{"compound": "Ba3PbO", "space_group": "Pm-3m", "system": "on the lattice of Sr3PbO", "method": "DFT (PBEsol)", "incompressibility [GPa]": 82}
{"compound": "MgGaScO4", "space_group": "Imma", "method": "MACE-MPA-0+D3(BJ) (machine-learned potential)", "incompressibility [GPa]": 164}